ωB97M-V//r²SCAN+rVV10 gives the reaction N-H* + Mo(NtBu)2(NMe2)2 → N-Mo(NtBu)(NHtBu)(NMe2)2* (Mo(NtBu)2(NMe2)2 = bis(tert-butylimido)bis(dimethylamido)molybdenum) on a-Si$_3$N$_4$ surface bearing 4.3 NH$_2$ groups and 4.3 NH groups per nm² (2.33 nm² cell) (remark: not checked against measurements; its edge-sharing tetrahedra may be unusually reactive; one patch of a glass that a learned potential made; the slab has a lower form) a reaction energy (from the separated reactants to the adsorbed products) of -0.72 eV.
rev-vdW-DF2 gives HfCl3 adsorbed on Si-terminated HfSi(210) (axes b < c < a) (remark: this method missed its lab check on binding energies) a harmonic free energy of adsorption at 10 Pa (200 °C) of -2.45 eV, a harmonic free energy of adsorption at 10 Pa (300 °C) of -2.17 eV and a harmonic free energy of adsorption at 10 Pa (400 °C) of -1.90 eV.
transition-state theory on r²SCAN+rVV10 predicts that the reaction Ru(EtCp)2 → C14H17Ru* + H* (by C-H scission; Ru(EtCp)2 = bis(ethylcyclopentadienyl)ruthenium) at a full inhibitor layer of methoxytrimethylsilane (bound by SiMe3(OMe) → SiC4H11O* + ½ H2; 2.5 per nm²) on bare Ru(0001) (1.57 nm² cell, gas at 10 Pa) (remark: not checked against measurements; an unconfirmed saddle; with estimated vibrations) has a Arrhenius activation energy of the reaction from the adsorbed state (250 °C) of 1.02 eV, a log10 of the prefactor of the reaction from the adsorbed state in s⁻¹ (250 °C) of 12.8, a log10 of the rate constant of the reaction from the adsorbed state in s⁻¹ (250 °C) of 3.0, a log10 of the reverse rate constant in s⁻¹ (250 °C) of 3.2 and a log10 of the reaction probability per collision (250 °C) of -9.5.
HSE06 gives the Va$_{Si}$-Va$_{Si}$ associate in silicon (Si) (in its lowest form at each charge) (remark: the spin is unsure; a charge isn't stable at this strain) a change in formation energy at -2% biaxial strain in the (001) plane in the most favourable orientation (charge -1, Fermi level at the valence band top) of -873 meV.